Simulation summary

## Na2Ti(OH)6 [R-3]
r2SCAN+rVV10 results
titanium 3d occupation number per atom: 1.9
band center ε_3d − E_VBM of occupied Ti states: -2.92 eV
oxygen 2p occupation number per atom: 5.0
band center ε_2p − E_VBM of occupied O states: -2.19 eV
hydrogen 1s occupation number per atom: 0.3
band center ε_1s − E_VBM of occupied H states: -5.03 eV